Computed values

HSE06 band edges on the r2SCAN+rVV10 line-up predicts that a wurtzite Al0.67Sc0.33N(0001) thin-film capacitor with its top and bottom Al(111) electrodes shorted together (8 cation planes thick, ordered alloy with zigzag chains of the rarer cation, fcc Al strained to fit the film, abrupt single-domain model, with 1/3 H added for each outermost cation at its top interface, polarized away from the top interface) (remark: this method missed its lab check; an electrode reconstructed) has an n-type Schottky barrier with polarisation pointing away from the interface of 1.35 eV, a conduction-band offset from the electrode Fermi level (P toward the interface) of 1.52 eV, a hole SBH at the interface on the tail side of the polarization vector of 2.92 eV and a Φp (P pointing toward the interface) of 2.75 eV.
RPBE on rescaled r2SCAN geometries predicts that a freestanding 1.84-nm-thick (111)-oriented thin film of CoSi2 in Fm-3m, No. 225 (18-atomic-layer slab, Si-terminated on both sides, unrelaxed spacing of 0.77 Å to the subsurface Co layer, ordered F adlayer of 8.2 atoms/nm² on the top surface) (remark: partly reconstructed from the ideal cut) has a N(EF) per atom of the conductor of 0.425 states/(eV atom).
CCSD(T)//ωB97X-D3(BJ) gives the homogeneous gas-phase protolytic reaction between SiBr4 and HI producing SiBr3I and HBr a ΔHr(T = 298 K) of 9.9 kJ/mol.
ωB97X-D3(BJ) predicts that gaseous TiH4⁺ (doublet, rearranged, cation of: titanium tetrahydride) has a smallest Ti–H separation of 1.905 angstrom.
optB88-vdW//rev-vdW-DF2 predicts that the decomposition of surface-bound MoOBr4 to surface-bound MoBr4 and oxygen adatom on Mo(321) (remark: this method puts whole depositions too far uphill) has a reaction energy at infinite separation of the adsorbed species of -1.60 eV.
transition-state theory on r2SCAN+rVV10 predicts that the reaction Mo(cht)(CO)3 → C10H7MoO3* + H* (by C-H scission; Mo(cht)(CO)3 = tricarbonyl(cycloheptatriene)molybdenum) at a full inhibitor layer of bis(dimethylamino)dimethylsilane (bound by SiMe2(NMe2)2 → SiC4H12N* + C2H6N*; 1.3 per nm²), less one molecule per cell, on bare (110) face of tungsten (1.48 nm² supercell, gas pressure 10 Pa) (remark: not checked against measurements; with estimated vibrations) has an Arrhenius activation energy at 250 °C, relative to the adsorbed state of 0.69 eV, a log10 of the first-order pre-exponential factor for reaction of the adsorbed species in s⁻¹ at 250 °C of 13.1, a common logarithm of the forward reaction rate coefficient (per second, from the adsorbed state) at 250 °C of 6.4, a log10 of the reverse rate constant in s⁻¹ at 250 °C of 4.6 and a log10 of the reaction probability at 250 °C of 0.0.
r2SCAN+rVV10 predicts that a free-standing (101) film of 6 cation layers cut from tetragonal (P42/nmc) HfO2 (indexed on a 3.6 × 3.6 × 5.2 Å cell, bare, doped with 1 Zr for Hf per 45 Å² cell, dopants in the middle layers) (remark: not checked against measurements; the doped film is only metastable) has a solution energy (taking up monoclinic ZrO2 and giving off monoclinic HfO2) of -0.058 eV per Zr and a doping-induced change in vacuum-level offset (absolute value) of 0.00 eV.
rev-vdW-DF2//r2SCAN+rVV10 gives Sn(NMe2)4 adsorbed on chlorinated monoclinic HfO2(-111), with 2.3 terminal Cl and 6.9 bridging Cl per nm² (non-dissociative adsorption, θ = 0.76 nm⁻²) (remark: not checked against measurements) an adsorption energy, defined as E(adsorbate/surface) − E(surface) − E(free adsorbate) of -0.61 eV.
rev-vdW-DF2//r2SCAN+rVV10 gives the etch step (*O)3Si(OH) + HF(g) + H2O(g) → (*O)2SiF(OH) + *OH + H2O(g) (HF breaking the Si-O back bond, with H2O as the proton's relay) on amorphous SiO2 surface bearing 1.4 free OH groups per square nanometer (Si site with initial Si-O bond lengths of 1.62, 1.63, 1.65 and 1.66 Å, cleavage of the 1.66 Å bond, 1.45 nm² surface cell) (remark: not checked against measurements; one patch of a glass that a learned potential made; one site of one small amorphous model; the surface is metastable, as it has a lower form) a reaction energy ΔEr (free reactants to adsorbed products, desorption excluded) of -2.40 eV.
DFT (r2SCAN) predicts that m-ZrO2 (space group P21/c) with substitutional Ta at 12.5% of cation sites and N at 6.25% of anion sites (fully relaxed, single Zr28Ta4O60N4 SQS) has a one third of the trace of the static dielectric tensor at fixed strain of 21.5, a lowest principal low-frequency permittivity at constant strain, electronic plus ionic of 17.3, a middle eigenvalue of the static dielectric tensor at fixed strain of 23.1 and a largest principal low-frequency dielectric constant, clamped (fixed strain) of 23.9.
RPBE//rev-vdW-DF2 predicts that adsorbed AlCl on the Al/Rh-terminated (110) surface of RhAl (lateral cell area: 1.01 nm²) (remark: not checked against measurements) has an average adsorption energy per adsorbate at a coverage of 7.9 nm⁻² (negative if bound) of -2.26 eV and an average adsorption energy per adsorbate at a coverage of 8.9 nm⁻² (negative if bound) of -2.09 eV.
DD-RSH-CAM gives Hf on As's site in monoclinic As2Se3 in P21/c (on the 4e site with 3 Se neighbours at a mean 2.42 Å) (remark: a charge may not be stable; this method missed its lab check on levels) an E_ZPL (hole capture, initial charge 0) of 1.48 eV.